{"formula": "hexagonal Al3NiY3Ge2", "sg": "P-62m, hexagonal", "xc": "anisotropic Eliashberg theory in r²SCAN", "anisotropic Migdal–Eliashberg critical temperature T_c (r²SCAN, SOC-corrected where applicable) [K]": 0.5}
{"formula": "tetragonal BeRhCa", "sg": "P4/nmm, tetragonal", "xc": "anisotropic Eliashberg theory in r²SCAN", "anisotropic Migdal–Eliashberg critical temperature T_c (r²SCAN, SOC-corrected where applicable) [K]": 0.0}
{"formula": "Mg2CdIn5", "sg": "Pbam", "xc": "anisotropic Eliashberg theory in r²SCAN", "anisotropic Migdal–Eliashberg critical temperature T_c (r²SCAN, SOC-corrected where applicable) [K]": 1.9}
{"formula": "tetragonal Ru3Zr2Y", "sg": "P4/mmm, tetragonal", "xc": "anisotropic Eliashberg theory in r²SCAN", "anisotropic Migdal–Eliashberg critical temperature T_c (r²SCAN, SOC-corrected where applicable) [K]": 0.0}
{"formula": "Sc4TiN4", "sg": "I4/m", "xc": "anisotropic Eliashberg theory in r²SCAN", "anisotropic Migdal–Eliashberg critical temperature T_c (r²SCAN, SOC-corrected where applicable) [K]": 0.0}
{"formula": "orthorhombic GaTi3N", "sg": "Cmcm, orthorhombic", "xc": "anisotropic Eliashberg theory in r²SCAN", "anisotropic Migdal–Eliashberg critical temperature T_c (r²SCAN, SOC-corrected where applicable) [K]": 0.3}
{"formula": "monoclinic NiMg3Si3", "sg": "C2/m, monoclinic", "xc": "anisotropic Eliashberg theory in r²SCAN", "anisotropic Migdal–Eliashberg critical temperature T_c (r²SCAN, SOC-corrected where applicable) [K]": 0.5}
{"formula": "tetragonal RuZr3", "sg": "I-42m, tetragonal", "case": "spin-orbit: if heavy", "xc": "anisotropic Eliashberg theory in r²SCAN", "anisotropic Migdal–Eliashberg critical temperature T_c (r²SCAN, SOC-corrected where applicable) [K]": 10.0}
{"formula": "cubic dysprosium monoselenide", "sg": "Fm-3m, cubic", "xc": "anisotropic Eliashberg theory in r²SCAN", "anisotropic Migdal–Eliashberg critical temperature T_c (r²SCAN, SOC-corrected where applicable) [K]": 5.3}
{"formula": "tetragonal Ag5La4Ba", "sg": "P4/mmm, tetragonal", "xc": "anisotropic Eliashberg theory in r²SCAN", "anisotropic Migdal–Eliashberg critical temperature T_c (r²SCAN, SOC-corrected where applicable) [K]": 1.3}
{"formula": "Sr3Mg6In5", "sg": "Immm", "xc": "anisotropic Eliashberg theory in r²SCAN", "anisotropic Migdal–Eliashberg critical temperature T_c (r²SCAN, SOC-corrected where applicable) [K]": 1.5}
{"formula": "rock salt lanthanum monoxide", "sg": "Fm-3m, cubic", "xc": "anisotropic Eliashberg theory in r²SCAN", "anisotropic Migdal–Eliashberg critical temperature T_c (r²SCAN, SOC-corrected where applicable) [K]": 12.6}
{"formula": "orthorhombic Ti3GeO", "sg": "Cmcm, orthorhombic", "case": "spin-orbit: if heavy", "xc": "anisotropic Eliashberg theory in r²SCAN", "anisotropic Migdal–Eliashberg critical temperature T_c (r²SCAN, SOC-corrected where applicable) [K]": 1.2}
{"formula": "orthorhombic Mg10BaLi2", "sg": "Fmmm, orthorhombic", "xc": "anisotropic Eliashberg theory in r²SCAN", "anisotropic Migdal–Eliashberg critical temperature T_c (r²SCAN, SOC-corrected where applicable) [K]": 0.2}
{"formula": "orthorhombic Ti3GeN", "sg": "Cmcm, orthorhombic", "xc": "anisotropic Eliashberg theory in r²SCAN", "anisotropic Migdal–Eliashberg critical temperature T_c (r²SCAN, SOC-corrected where applicable) [K]": 0.0}
{"formula": "In3AsSe2", "sg": "I4/mmm", "case": "spin-orbit: if heavy", "xc": "anisotropic Eliashberg theory in r²SCAN", "anisotropic Migdal–Eliashberg critical temperature T_c (r²SCAN, SOC-corrected where applicable) [K]": 1.9}
{"formula": "rock salt titanium carbide", "sg": "Fm-3m, cubic", "xc": "anisotropic Eliashberg theory in r²SCAN", "anisotropic Migdal–Eliashberg critical temperature T_c (r²SCAN, SOC-corrected where applicable) [K]": 0.0}
{"formula": "tetragonal In6PdBa", "sg": "P4/mmm, tetragonal", "xc": "anisotropic Eliashberg theory in r²SCAN", "anisotropic Migdal–Eliashberg critical temperature T_c (r²SCAN, SOC-corrected where applicable) [K]": 0.1}
{"formula": "TmS", "sg": "Fm-3m", "xc": "anisotropic Eliashberg theory in r²SCAN", "anisotropic Migdal–Eliashberg critical temperature T_c (r²SCAN, SOC-corrected where applicable) [K]": 4.3}
{"formula": "orthorhombic Nd3As2Se", "sg": "Immm, orthorhombic", "xc": "anisotropic Eliashberg theory in r²SCAN", "anisotropic Migdal–Eliashberg critical temperature T_c (r²SCAN, SOC-corrected where applicable) [K]": 0.0}
{"formula": "A15 Nb3Si", "xc": "anisotropic Eliashberg theory in r²SCAN", "anisotropic Migdal–Eliashberg critical temperature T_c (r²SCAN, SOC-corrected where applicable) [K]": 25.7}
{"formula": "orthorhombic Ni2Mg3Sc2", "sg": "Cmmm, orthorhombic", "xc": "anisotropic Eliashberg theory in r²SCAN", "anisotropic Migdal–Eliashberg critical temperature T_c (r²SCAN, SOC-corrected where applicable) [K]": 0.1}
{"formula": "Nb5Ga", "sg": "Cmmm", "xc": "anisotropic Eliashberg theory in r²SCAN", "anisotropic Migdal–Eliashberg critical temperature T_c (r²SCAN, SOC-corrected where applicable) [K]": 6.5}
{"formula": "Sc2SiSe", "sg": "Cmcm", "xc": "anisotropic Eliashberg theory in r²SCAN", "anisotropic Migdal–Eliashberg critical temperature T_c (r²SCAN, SOC-corrected where applicable) [K]": 0.0}
{"formula": "Ti3CAs", "sg": "Cmcm", "xc": "anisotropic Eliashberg theory in r²SCAN", "anisotropic Migdal–Eliashberg critical temperature T_c (r²SCAN, SOC-corrected where applicable) [K]": 0.0}
{"formula": "Li5Ca3Zn2", "sg": "P4/mbm", "xc": "anisotropic Eliashberg theory in r²SCAN", "anisotropic Migdal–Eliashberg critical temperature T_c (r²SCAN, SOC-corrected where applicable) [K]": 0.2}
{"formula": "SrCaZn3", "sg": "Cmcm", "xc": "anisotropic Eliashberg theory in r²SCAN", "anisotropic Migdal–Eliashberg critical temperature T_c (r²SCAN, SOC-corrected where applicable) [K]": 1.0}
{"formula": "Ti3CdC2", "sg": "P63/mmc", "xc": "anisotropic Eliashberg theory in r²SCAN", "anisotropic Migdal–Eliashberg critical temperature T_c (r²SCAN, SOC-corrected where applicable) [K]": 0.0}
{"formula": "orthorhombic In4NiSr", "sg": "Cmcm, orthorhombic", "xc": "anisotropic Eliashberg theory in r²SCAN", "anisotropic Migdal–Eliashberg critical temperature T_c (r²SCAN, SOC-corrected where applicable) [K]": 0.0}
{"formula": "MoZn7", "sg": "Fm-3m", "xc": "anisotropic Eliashberg theory in r²SCAN", "anisotropic Migdal–Eliashberg critical temperature T_c (r²SCAN, SOC-corrected where applicable) [K]": 0.0}
{"formula": "hexagonal Ti4GeN3", "sg": "P6_3/mmc, hexagonal", "xc": "anisotropic Eliashberg theory in r²SCAN", "anisotropic Migdal–Eliashberg critical temperature T_c (r²SCAN, SOC-corrected where applicable) [K]": 3.9}
{"formula": "hexagonal ZnCuBa2", "sg": "P6_3/mmc, hexagonal", "xc": "anisotropic Eliashberg theory in r²SCAN", "anisotropic Migdal–Eliashberg critical temperature T_c (r²SCAN, SOC-corrected where applicable) [K]": 0.6}